Calculated properties

According to r2SCAN with HSE06 band edges, Co on Sn's site in SrSnO3 (Imma) (remark: further charges may be stable; The perfect crystal gains by a distortion that a defect or a carrier set off in another calculation, so it is probably unstable at 0 K, and these numbers are for the undistorted form) has an E(2+/+) - E_VBM of 0.59 eV, an E_CBM - E(2+/+) of 2.88 eV, an E(+/0) - E_VBM of 1.18 eV, an E_CBM - E(+/0) of 2.29 eV, an E(0/-) - E_VBM of 1.73 eV and an E_CBM - E(0/-) of 1.74 eV.

According to r2SCAN with HSE06 band edges, the Na vacancy in low carnegieite (NaAlSiO₄) (Wyckoff position 4a (0.02, 0.05, 0)) (remark: further charges may be stable) has an E(0/-) - E_VBM of 1.95 eV and an E_CBM - E(0/-) of 4.57 eV.

At the r2SCAN level, the (110) surface of cubic germanium nitride (I-43d) (top layer half a plane of Ge, then Ge and N) shows an energy of occupied surface states above the valence band maximum of 0.41 eV and a scalar surface stress ½ Tr f (positive if tensile) of -0.3 N/m.

At the HSE06 level, Zr on In's site next to interstitial F in bixbyite In2O3 (Ia-3) (remark: F_i(+1) can rearrange into a lower defect; F_i can rearrange into a lower defect) shows a pair binding energy (energy cost of separating the pair) for Fermi level at the host's own trapped hole's level of 0.35 eV.

According to r2SCAN, the (20-1) surface of monoclinic Cu₂HgSnTeS₃ (Cm) (top layer Cu₂TeS, then Sn) has a vacuum work function of 5.4 eV.

At the r2SCAN+rVV10 with HSE06 band edges level, a S antisite on the W site in monoclinic W₂SeS₃ (Pm) (1b position, fractional coordinates 0.49, 0.5, 1.0) shows a ZPL (h⁺ capture at q = -1) of 0.77 eV, a relaxation energy for hole capture in charge state -1 of 0.03 eV, a luminescence peak if a centre of charge -1 captures a hole radiatively of 0.74 eV and an emission linewidth at 300 K for hole capture by the -1 charge state of 0.09 eV.

According to r2SCAN+rVV10, triclinic SrMo₂O₅(SeO₃)₂ (P-1) has an area-normalized exfoliation energy of 21.4 meV/Å², an energy per atom required to isolate a layer from the bulk of 48 meV per atom, an ionisation energy I of the free-standing layer of 7.78 eV and a monolayer electron affinity χ of 4.55 eV.

At the r2SCAN+U level, the (001) surface of Nd2Co(SO4)2(TeO3)2 (P-1) (ending in half a plane of Co over O) shows a surface energy of 0.6 J m-2.

According to r2SCAN with HSE06 band edges, a substitutional Co impurity at the Zr site in cubic Mg₆ZrO₈ (Fm-3m) (growth conditions giving the lowest defect formation energy) (remark: The perfect crystal gains by a distortion that a defect or a carrier set off in another calculation, so it is probably unstable at 0 K, and these numbers are for the undistorted form; Its formation energy is below zero at every Fermi level, so either the crystal takes up this defect in bulk, or a competing phase that would limit it isn't listed) has a ΔH_f (E_F = E_VBM + E_g/2) of -2.22 eV.

According to HSE06, the (100) surface of triclinic Cu₂InAlSe₃S (P1) (top layer Cu, then Se, from the bulk band edges) has an electron affinity χ of 4.3 eV.

At the r2SCAN level, the (111) surface of cubic BaPtGe (P2₁3) (top layer Pt, then 3 Ge) shows a vacuum work function of 3.8 eV.

At the r2SCAN+rVV10 level, the (110) surface of zinc-blende magnesium selenide (F-43m) (top layer MgSe, then MgSe) shows an outward relaxation of surface Mg atoms relative to the slab center of -0.41 angstrom and an outward relaxation of surface Se atoms relative to the slab center of 0.14 angstrom.